First-principles data

* low-density amorphous InGaZnO₄ (5.53 g/cm³), Ga atom (bonded to 5 O; 3.74 Å from the defect) at an O vacancy (charge 0; the missing O was bonded to 2 In and 1 Ga; nearest metals Ga at 1.2 Å, In at 1.8 Å, In at 2.6 Å, Ga at 3.3 Å and Zn at 3.6 Å): r²SCAN (remark: such values missed their lab check; a learned potential made the glass; the sign means little, as η is near 1) ⁷¹Ga C_Q 7.4 MHz, quadrupolar asymmetry parameter ηQ 0.91